Formula & Space group & experiment & Method & Result \\
\hline
La$_2$Yb$_7$As$_6$ & R$\bar{3}$ & - & GGA-PBE & D$_{calc}$ 8.01 g/cm3; decomposition energy (negative if stable) 73 meV/atom; cohesion energy 3.66 eV per atom; Fermi-level density of states 0.66 per eV per atom \\
ZrNiAl & P-62m & - & r2SCAN meta-GGA & D$_{calc}$ 6.18 g/cm3; decomposition energy (negative if stable) -63 meV/atom; cohesion energy 5.32 eV per atom; Fermi-level density of states 0.34 per eV per atom \\
La3Au3As4 & P-3m1 & - & r2SCAN+rVV10 & D$_{calc}$ 8.31 g/cm3; cohesion energy 4.70 eV per atom; Fermi-level density of states 0.194 per eV per atom \\
Cs$_3$LaBr$_6$ & P2$_1$/c & - & r2SCAN+rVV10 & D$_{calc}$ 3.83 g/cm3; decomposition energy (negative if stable) 46 meV/atom; cohesion energy 3.69 eV per atom \\
KUOsO6 & F-43m & - & r2SCAN meta-GGA & D$_{calc}$ 7.18 g/cm3; decomposition energy (negative if stable) 60 meV/atom; cohesion energy 5.74 eV per atom \\
LuO(SeH) & P4/nmm & - & r2SCAN+rVV10 & D$_{calc}$ 7.16 g/cm3; cohesion energy 5.19 eV per atom \\
Ho$_5$In$_3$ & P4/mbm & - & r2SCAN meta-GGA & D$_{calc}$ 8.60 g/cm3; decomposition energy (negative if stable) 64 meV/atom; Fermi-level density of states 0.62 per eV per atom \\
hexagonal MnNiGe & - & - & r2SCAN+rVV10 & D$_{calc}$ 8.03 g/cm3; cohesion energy 4.46 eV per atom; Fermi-level density of states 0.47 per eV per atom \\
LiNdS$_2$ & I4$_1$/amd & - & r2SCAN meta-GGA & D$_{calc}$ 3.94 g/cm3; decomposition energy (negative if stable) 22 meV/atom \\
NaPd$_4$Si$_4$ & I422 & - & r2SCAN meta-GGA & D$_{calc}$ 5.93 g/cm3; decomposition energy (negative if stable) 18 meV/atom; cohesion energy 4.54 eV per atom; Fermi-level density of states 0.14 per eV per atom \\
brucite-type Ca(OH)$_2$ & - & density = 2240 kg/m³ (hexagonal, 298 K), cohesive energy = 2097.9 kJ/mol, or 4.3487 eV per atom (298.15 K, enthalpy of atomisation at 298 K) & GGA-PBE & D$_{calc}$ 2.16 g/cm3; decomposition energy (negative if stable) -39 meV/atom; cohesion energy 4.42 eV per atom \\
Rb$_2$AuI & Fm$\bar{3}$m & - & r2SCAN meta-GGA & D$_{calc}$ 5.22 g/cm3; cohesion energy 2.52 eV per atom \\
As2SO4F4 & P-4 & - & r2SCAN+rVV10 & D$_{calc}$ 3.14 g/cm3; decomposition energy (negative if stable) 30 meV/atom; cohesion energy 3.94 eV per atom \\
K$_2$MgSn & P6$_3$/mmc & - & r2SCAN+rVV10 & D$_{calc}$ 2.58 g/cm3; cohesion energy 2.02 eV per atom \\
Be3VN3 & P-6m2 & - & r2SCAN meta-GGA & D$_{calc}$ 3.95 g/cm3; decomposition energy (negative if stable) 41 meV/atom; cohesion energy 5.56 eV per atom \\
Cs2TlAgBr6 & Fm-3m & - & r2SCAN meta-GGA & D$_{calc}$ 5.06 g/cm3; decomposition energy (negative if stable) -17 meV/atom; cohesion energy 2.65 eV per atom; Fermi-level density of states 0.15 per eV per atom \\
Cs$_6$RbPdTe$_2$ & P$\bar{1}$ & - & GGA-PBE & D$_{calc}$ 3.38 g/cm3; decomposition energy (negative if stable) 47 meV/atom; cohesion energy 1.94 eV per atom \\
Tl$_3$VO$_4$ & R3m & - & r2SCAN meta-GGA & D$_{calc}$ 7.67 g/cm3; decomposition energy (negative if stable) -34 meV/atom; cohesion energy 4.45 eV per atom \\
thiogallate-type CdAl$_2$S$_4$ & - & density = 3.06 g/cm³ (thiogallate) & r2SCAN meta-GGA & D$_{calc}$ 3.07 g/cm3; decomposition energy (negative if stable) -42 meV/atom; cohesion energy 4.03 eV per atom \\
SrHg2ZnO4 & I4/mcm & - & r2SCAN meta-GGA & D$_{calc}$ 7.85 g/cm3; decomposition energy (negative if stable) 55 meV/atom; cohesion energy 3.32 eV per atom \\
KBaCuMn$_2$S$_4$ & Cmme & - & r2SCAN meta-GGA & D$_{calc}$ 3.95 g/cm3; decomposition energy (negative if stable) 59 meV/atom; cohesion energy 4.11 eV per atom \\
LuHfTaO6 & Cc & - & r2SCAN meta-GGA & D$_{calc}$ 9.95 g/cm3; decomposition energy (negative if stable) 54 meV/atom; cohesion energy 7.53 eV per atom \\
Hg$_2$ZnTe$_2$Cl$_2$ & I2$_1$2$_1$2$_1$ & - & GGA-PBE & D$_{calc}$ 5.73 g/cm3; decomposition energy (negative if stable) 47 meV/atom; cohesion energy 1.87 eV per atom \\
monoclinic double perovskite strontium cobalt tungstate & - & - & r2SCAN+U & D$_{calc}$ 6.83 g/cm3; decomposition energy (negative if stable) -39 meV/atom \\